Calculated properties

According to HSE06, a rhenium interstitial defect in diamond cubic Si (Fd-3m) (charge 0, spin 1/2, about D2 symmetry, nucleus: Si with 4 Si at 2.36 Å, 6.08 Å from the atom with the most spin, mean of 8 alike) (remark: sensitive to the k-mesh; the isotropic part lacks core polarization) has a Si-29 contact hyperfine constant of -7.18 MHz and a b(²⁹Si) (A∥ = a + 2b) of -0.47 MHz.